{"formula": "cubic Y2O3", "sg": "Ia-3", "case": "Ge on Y's site next to Hf on Y's site, charge -1, spin 1/2, on the Y site with 6 O at a mean 2.28 Å and the Y site with 6 O at a mean 2.28 Å, about C1 symmetry, nucleus: Y with 6 O at 2.20 to 2.35 Å, 3.42 Å from the atom with the most spin", "xc": "DFT-HSE06", "integrated spin magnetization in the atom's Voronoi volume [electrons]": 0.055, "s-projected spin magnetization within the atom's PAW sphere [electrons]": 0.002, "atomic p spin population ρp (PAW sphere) [electrons]": 0.011, "d-orbital spin population in the atom's PAW sphere [electrons]": 0.027, "f-orbital spin population in the atom's PAW sphere [electrons]": 0.002}
{"formula": "gas-phase dissociative ionization e⁻ + NbCl5(NMe3) → NbCl4(NMe3)⁺ + Cl + 2 e⁻", "xc": "ωB97M-V//ωB97X-D3(BJ)", "remark": "not checked against measurements", "0 K thermochemical threshold energy [eV]": 9.91}
{"formula": "β-Si₃N₄(10-10) with 4.5 NH₂ and 4.5 NH per nm², after adsorbing 0.8 HCl per nm²", "case": "surface unit cell of 1.32 nm²", "xc": "r2SCAN+rVV10", "change in the vacuum level from the unmodified surface, with potentials aligned deep in the slab [eV]": 0.41}
{"formula": "CH₃OH on Cp-precovered Mo(321) (2.4 Cp/nm²)", "case": "1.67 nm² surface supercell", "xc": "rev-vdW-DF2", "remark": "the layer has a lower arrangement that the search missed", "shortest O–Mo bond length between adsorbate and surface [angstrom]": 2.43, "length of the C–H bond in the adsorbed state [angstrom]": 1.10, "length of the C–O bond in the adsorbed state [angstrom]": 1.45, "length of the O–H bond in the adsorbed state [angstrom]": 1.01}
{"formula": "amorphous phase of In-Ga-Zn-O with 2:1:3 cation stoichiometry", "case": "O atom (bonded to 1 In and 2 Ga; 3.08 Å from the defect) at an O vacancy (charge +2; the missing O was bonded to 1 In, 1 Ga and 2 Zn; nearest metals Zn at 2.2 Å, Ga at 2.3 Å, Zn at 2.4 Å, In at 2.6 Å and Zn at 3.4 Å)", "xc": "DFT-r2SCAN", "remark": "not checked against measurements; a learned potential made the glass; without the cell's charged background, about 0.2 eV higher per unit of positive charge; with the core hole its sign may differ", "initial-state contribution to the O 1s binding energy shift from the average over O atoms in the defect-free film [eV]": 0.73, "initial-state O 1s core-level binding energy shift relative to the same atom in the defect-free structure [eV]": 0.63}
{"formula": "Ir in place of one Ni atom 2.0 Å below the ferromagnetic Ni(111) surface", "xc": "BEEF-vdW on rescaled rev-vdW-DF2 geometries", "remark": "the same calculation in rev-vdW-DF2 missed its lab check on pure metals", "Ir_Ni defect formation energy (μ_Ir from solid Ir, μ_Ni from ferromagnetic bulk Ni) [eV]": 0.15, "seg. energy (ref. like site at depth 4.0 Å, negative favors this site) [eV]": 0.05}
{"formula": "Mn occupying Ti sites at the (101) twin plane in C54 TiSi₂", "case": "areal solute density 1.24 atoms/nm², lattice parameters ordered a < b < c", "xc": "r2SCAN + Landauer transport", "remark": "this method missed its lab check on pure metals' clean boundaries; what a magnetic solute adds depends strongly on the functional; the functionals differ on the solute's moment; may not be converged", "change in specific resistance relative to the clean grain boundary [fΩ m²]": 0.549, "Sharvin-corrected specific resistance [fΩ m²]": 1.53, "average electron reflection coefficient [%]": 49.6, "area-normalized Landauer conductance [×10¹⁵ S/m²]": 0.3241}
{"formula": "dimerized Si(100) (2×1) with a single H chemisorbed on every dimer atom", "case": "one impact of a neutral 25 eV Ar atom, impinging normally, impact parameters 0.35 Å (H, 1.4 Å above the top) and 0.28 Å (Si, at the top), slab 0 K, depth below the host's uppermost atom, negative if above", "xc": "r2SCAN molecular dynamics", "remark": "one trajectory, not a mean", "kinetic energy (KE) of the substrate atoms at a simulation time of 518.5 fs [eV]": 3.87}